Simulation summary

H1 I1 Te1 Zr1 (No. 160)
functional: r²SCAN+rVV10
hull distance: 0.0 meV atom⁻¹
cohesive energy per atom: 4.03 eV atom⁻¹
density: 6.26 g/cm³
heat of formation with spin-orbit effects included: -0.955 eV atom⁻¹

In2 Mg4 N1(103) (No. 141), terminated by Mg (out of Mg2In) over MgIn (out of Mg2In) and Mg2InN
functional: DFT-r2SCAN
perpendicular relaxation of the outermost magnesium atoms away from the slab's central plane: -0.34 Å

Rh4 Sc5 Si10(110) (No. 127), terminated by half a layer of Sc over 2 Si
functional: DFT-r2SCAN
work function φ: 3.8 eV

Nb0.75Ta1.25O5 (No. 15), configurationally random alloy
functional: DFT-HSE06
Ec(k ≈ (0.17, 0.44, −0.08)) − E_VBM: 4.41 eV
Eg to the CB edge at the BZ-boundary k-point (0.5, 0.5, 0): 4.45 eV
Ec(k ≈ (0, 0.56, 0)) − E_VBM: 4.47 eV
Eg to the CB edge at the BZ-boundary k-point (1, 0, 0): 4.62 eV

F1 La6 P5(10-1) (No. 12), terminated by F1 La6 P5 over F1 La6 P5
functional: r²SCAN+rVV10
work function φ: 2.8 eV

B4 Ba1 Bi2 O10 (No. 14), interstitial H, Δμ at the growth limit of lowest defect ΔHf
functional: r²SCAN with HSE06 band edges
energy of defect formation with the Fermi level at the gap centre: 1.00 eV

Ca1 O1 S1 Zn1 (No. 186), F incorporated on the S sublattice
functional: r²SCAN with HSE06 band edges
remark: further charges may be stable
emission linewidth at room temperature for hole capture by the -1 charge state: 0.63 eV

Ti2MoSn (P4/mmm), (100) surface, ending in MoSn over 2 Ti
functional: DFT-r2SCAN
work function φ: 4.2 eV

Ba4 Ga2 O7 (No. 14), Er incorporated on the Ba sublattice, 4e (0.25, 0.21, 0.96)
functional: DFT-HSE06
remark: 4f levels left out
ε(-/+) − Ev: 4.13 eV
Ec − ε(-/+): 0.91 eV

Al12 Co1 Mn1(011) (No. 38), terminated by Al over 2 Al, 2 Al, Al and Mn
functional: DFT-r2SCAN
work function φ: 4.1 eV

α-TeO2 (No. 92), interstitial H, Δμ at the growth limit of lowest defect ΔHf
functional: r²SCAN with HSE06 band edges
energy of defect formation with the Fermi level at the gap centre: 0.60 eV

Se3 Zr1(10-1) (No. 11), terminated by half a layer of Se over Zr, half a layer of Se and Se
functional: r²SCAN+rVV10
surface formation energy: 0.4 J/m^2

Ag2 Cr1 O6 P1(201) (No. 12), terminated by Ag2O over 3 O
functional: DFT-r2SCAN
directionally averaged tensile surface stress: 1.4 N/m

Al1 P3 Si1(001) (No. 62), terminated by 2 P over P, from the bulk band edges
functional: DFT-r2SCAN
IP: 5.2 eV

Co3 Ga1 Ge2(10-10) (No. 191), terminated by CoGa over Ge and, on the other side, terminated by Ge over 2 Co
functional: DFT-r2SCAN
avg. surface energy γs: 1.73 J/m^2
mean direction-averaged surface stress (tensile positive): 0.6 N/m

Ca1 O4 Zn3 (No. 8), O interstitial
functional: r²SCAN with HSE06 band edges
remark: further charges may be stable
ε(0/+) − Ev: 0.93 eV
donor ionization energy (0/+): 2.09 eV
ε(2-/0) − Ev: 2.34 eV
Ec − ε(2-/0): 0.68 eV